the lanthanum indium selenide LaInSe2 (space group Amm2) was studied in r2SCAN meta-GGA, where its theoretical E_gap equals 0.2 eV.

MgAg2SiTe4 (space group I-42m) was studied in HSE06 hybrid DFT, where its theoretical E_gap equals 1.4 eV.

Within DFT-LDA, Al3PAs2 (space group I-4m2) ((001) plane strained biaxially by -1%) is found to have a theoretical E_gap of 1.3 eV.

Within HSE12s, the hafnium titanium niobium nitride HfTiNbN3 (space group I4mm) is found to have a theoretical E_gap of 0.0 eV.

Mg4ZnO5 (space group Immm) (at 6 GPa) was studied in MS2, where its theoretical E_gap equals 3.7 eV.

Within HSE06 hybrid DFT, the zirconium cobalt nickel silicide ZrCoNiSi2 (space group I-4m2) (+2% strain along the [001] axis, no transverse cell relaxation) is found to have a theoretical E_gap of 0.0 eV.

Within WC, the scandium titanium boride ScTi2B4 (space group Immm) is found to have a theoretical E_gap of 0.0 eV.

Zr2NbTiSi4 (space group Pm) was studied in HISS+SOC, where its theoretical E_gap equals 0.0 eV.

Within HSE06 hybrid DFT, ZrV4W intermetallic (space group F-43m) (in the unit cell of TiV4W) is found to have a theoretical E_gap of 0.0 eV.

zinc-blende CdTe (space group F-43m) was studied in r2SCAN0, where its theoretical E_gap equals 2.4 eV. Measurements on it find a band gap of 1.45 eV (298 K).

RuIrNiAl3 intermetallic (space group P3m1) was studied in HSE12s, where its theoretical E_gap equals 0.0 eV.

Within HSE06 hybrid DFT, HfCu4Pt intermetallic (space group F-43m) is found to have a theoretical E_gap of 0.0 eV.